## diamond (C), substitutional Zr atom (Zr_C), neutral defects, 1 × 10²⁰ cm⁻³, 300 K, RTA
HSE06 (partly with r2SCAN force constants) + T-matrix and Boltzmann transport results
remark: the same calculation in r2SCAN missed its lab check; from a small supercell, whose images affect the defect strongly
50% accumulation frequency of the lattice thermal conductivity: 9.5 THz
phonon mean-free-path threshold below which 50% of heat conduction occurs: 200 nm

## free-standing (001) slab of antipolar orthorhombic (Pbca) ZrO2 with 6 cation layers, Miller indices referred to a 10.1 × 5.3 × 5.1 Å cell, under +3% biaxial strain, clean surfaces
one-shot HSE06 on r2SCAN+rVV10 orbitals and geometries results
remark: not checked against measurements
surface formation energy (mean of both faces, relative to the equally strained crystal): 1.42 J/m2
energy relative to the unstrained bulk monoclinic (P21/c) phase: 566.9 meV per cation
E_rel of the parent bulk at equal strain (ref. unstrained bulk m-phase, P21/c): 152.3 meV per cation

## hydroxylated monoclinic HfO2(-111) with terminal and bridging OH densities of 2.3 and 2.3 nm⁻² respectively, band of the C-H stretch of CH bonded to two C (5 modes per cell) at the reacting site after the step OH* + aniline → NHPh* + H2O, 1.3 nm² per periodic cell
r2SCAN+rVV10 results
remark: such values missed their lab check in r2SCAN+rVV10; the product may have lower forms
ω_harm (lowest mode of the band): 3137 cm⁻¹
highest harmonic normal-mode frequency within the band: 3183 cm⁻¹
harmonic wavenumber for polarization perpendicular to the surface: 3167 cm⁻¹

## ZrSiTe (space group P4/nmm, tetragonal), after r2SCAN structural relaxation
HSE06 results
remark: without dispersion, so weakly bound layers or chains may lie too far apart
average carrier speed at the Fermi level: 8.17 ×10⁵ m/s

## a-SiO2 surface, OH coverage 4.1 nm⁻², reaction O-H* + SiMe3Cl → O-SiMe3* + HCl (first ligand exchange), in-plane supercell area 1.45 nm²
transition-state theory on RPBE//r2SCAN+rVV10 results
remark: r2SCAN+rVV10 missed its lab check on barriers; one patch of a glass that a learned potential made; the reference surface relaxed to a lower form
log rate (base 10, s⁻¹ per free site) with the gas at 1 Torr as the initial state, at 100 °C: -20.6
log rate (base 10, s⁻¹ per free site) with the gas at 1 Torr as the initial state, at 200 °C: -16.2
log rate (base 10, s⁻¹ per free site) with the gas at 1 Torr as the initial state, at 300 °C: -13.4
log rate (base 10, s⁻¹ per free site) with the gas at 1 Torr as the initial state, at 400 °C: -11.3

## CH3N(CH3)NH(ads) → N(CH3)2(ads) + NH(ads) on ε-TaN(10-11) (N termination)
harmonic transition-state theory on r2SCAN+rVV10//rev-vdW-DF2 results
remark: the same calculation in rev-vdW-DF2 missed its lab check on barriers
log10(kf/s⁻¹) at 200 °C: 10.2
log10(kf/s⁻¹) at 300 °C: 10.9
log10(kf/s⁻¹) at 400 °C: 11.3
300 °C reverse rate constant per site at unit coverages, log10(k/s⁻¹): -13.3

## H3PO4-mediated Si–O bond scission in the SiO2 model cluster SiF3-OSi(OH)2F in water, explicit solvation by 3 further H2O, 1 mol dm⁻³ etchant, by an associative mechanism
ωB97M-V/C-PCM//B3LYP-D4 results
remark: this method missed its lab check; the change with temperature is unreliable
decadic logarithm of the Eyring–Polanyi rate per bond in s⁻¹ at 80 °C with etchant at 1 mol dm⁻³: 3.7
decadic logarithm of the Eyring–Polanyi rate per bond in s⁻¹ at 160 °C with etchant at 1 mol dm⁻³: 3.2

## dissociation of gaseous ZnCl(OAc)⁻ into ZnCl⁻ and OAc
ωB97M-V//ωB97X-D3(BJ) results
remark: not checked against measurements
E_diss at 0 K: 3.08 eV